The calcium–silicon anti-site defect pair in olivine-type calcium thiosilicate (charge: 0) was studied in DFT-r2SCAN, where its formation energy of a pair of neighbouring anti-site defects equals 3.41 eV. Within DFT-r2SCAN, Sc and W on each other's sites in Sc2W3Si4 (space group Pnma) (charge: 0) is found to have a formation energy of a pair of neighbouring anti-site defects of 2.37 eV. The iron–scandium anti-site defect pair in cubic Fe6 Sc12 Sn1 (space group Im3̄) (charge: 0) was studied in DFT-r2SCAN, where its formation energy of a pair of neighbouring anti-site defects equals 2.22 eV. Within DFT-r2SCAN, the aluminum–gallium anti-site defect pair in triclinic Al1 Ga1 Mn4 (space group P1̄) (charge: 0) is found to have a formation energy of a pair of neighbouring anti-site defects of 0.01 eV. Within DFT-r2SCAN, the aluminum–calcium anti-site defect pair in cubic Al1 Ca3 O1 (space group Pm3̄m) (charge: 0) is found to have a formation energy of a pair of neighbouring anti-site defects of 3.17 eV. The boron–platinum anti-site defect pair in hexagonal B1 La1 Pt2 (space group P6₂22) (charge: 0) was studied in DFT-r2SCAN, where its formation energy of a pair of neighbouring anti-site defects equals 2.26 eV. The copper–vanadium anti-site defect pair in orthorhombic Ba1 Cu1 O7 V2 (space group Pnma) (charge: 0) was studied in DFT-r2SCAN, where its formation energy of a pair of neighbouring anti-site defects equals 2.71 eV. Within r2SCAN+U, the molybdenum–yttrium anti-site defect pair in monoclinic Mo2 O12 Y5 (space group C2) (charge: 0) is found to have a formation energy of a pair of neighbouring anti-site defects of 2.46 eV. The germanium–indium anti-site defect pair in tetragonal Cu1 Ge1 In1 S4 (space group I4̄) (charge: 0) was studied in DFT-r2SCAN, where its formation energy of a pair of neighbouring anti-site defects equals 0.77 eV. Within r2SCAN+rVV10, the lanthanum–titanium anti-site defect pair in hexagonal La3 Sb5 Ti1 (space group P6₃/mcm) (charge: 0) is found to have a formation energy of a pair of neighbouring anti-site defects of 3.37 eV. Within DFT-r2SCAN, the cobalt–iridium anti-site defect pair in cubic Co1 Ir7 (space group Fm3̄m) (charge: 0) is found to have a formation energy of a pair of neighbouring anti-site defects of 0.28 eV. The cadmium–magnesium anti-site defect pair in cubic Cd7 Mg1 Te8 (space group F4̄3m) (charge: 0) was studied in r2SCAN+rVV10, where its formation energy of a pair of neighbouring anti-site defects equals 0.00 eV. The cobalt–vanadium anti-site defect pair in orthorhombic Co1 Si1 V1 (space group Pnma) (charge: 0) was studied in DFT-r2SCAN, where its formation energy of a pair of neighbouring anti-site defects equals 2.14 eV. Within DFT-r2SCAN, the aluminum–boron anti-site defect pair in YCrB4-type TmAlB₄ (charge: 0) is found to have a formation energy of a pair of neighbouring anti-site defects of 3.71 eV. Within r2SCAN+U, the cobalt–potassium anti-site defect pair in hexagonal Co1 K1 O9 P3 (space group P6̄c2) (charge: 0) is found to have a formation energy of a pair of neighbouring anti-site defects of 2.96 eV. Within DFT-r2SCAN, the aluminum–calcium anti-site defect pair in mayenite electride (C12A7:e-) (charge: 0) is found to have a formation energy of a pair of neighbouring anti-site defects of 3.49 eV.